DFT results

When the complex formed by a Zn vacancy defect and N incorporated on the O sublattice in IGZO (InGaZnO₄) (P2/m, #10) (cation-ordered model, O sublattice site surrounded by 2 Ga + 2 Zn at 1.99 Å on average, spin moment 1 μB at charge +2 and 2 μB at charge +1, higher-energy local minimum at charge +2) is calculated with DFT (r2SCAN) (remark: the same atoms are lower as another defect; such energies were too low in their lab check), the optical ionization energy (vertical) for hole detrapping from charge +2 is 1.77 eV.
When Al on Hf's site next to Al on Hf's site in monoclinic HfO2 (P21/c) (net spin 1 μB at charge +1 and 0 μB at charge 0) is calculated with DD-r2SCAN (remark: the same atoms are lower as another defect; the host also self-traps holes; such values missed their lab check), the optical ionization energy (vertical) for hole detrapping from charge +1 is 2.87 eV.
We ran hybrid DFT (HSE06) on Cu incorporated on the Ti sublattice in rutile titanium dioxide (P4₂/mnm, #136) (μ_tot(q = +2) = 5 μB, μ_tot(q = +1) = 4 μB, q = +1 in a metastable atomic configuration) (remark: the same atoms are lower as another defect; depends on the cell's size; the host also self-traps holes; such energies were too low in their lab check) and found that its optical ionization energy (vertical) for hole detrapping from charge +2 is 1.53 eV.
When the complex formed by an interstitial Na atom and Hf incorporated on the Si sublattice in alpha-quartz silica (total spin moment of 1 μB in the 0 charge state and 0 μB in the -1 charge state) is calculated with hybrid DFT (HSE06) (remark: one charge is never the lowest (negative U); a lower electronic state was found; such energies were too low in their lab check), the vertical optical transition energy for electron ionization at q = -1 is 4.97 eV and the vertical emission energy for recombination of a valence band hole with the defect in charge state -1 is 2.85 eV.